r²SCAN gives orthorhombic ordered Cs0.5Rb1.5PBr5 (space group Pmm2, orthorhombic) (on the lattice of CsRb3P2Cl10) a Voigt–Reuss–Hill shear modulus of 11.63 GPa, an aggregate Young's modulus Y (VRH) of 30.42 GPa, a Poisson's ratio from the Hill-averaged bulk and shear moduli of 0.308, a longitudinal sound velocity v_l (polycrystalline) of 3.184 km s⁻¹ and a transverse elastic wave velocity in the polycrystal of 1.677 km s⁻¹.
PET-OMat-S (machine-learned potential) gives tetragonal Co2NiAl3 (space group P4/mmm, tetragonal) a mean atomic volume of 11.8 Å3/atom.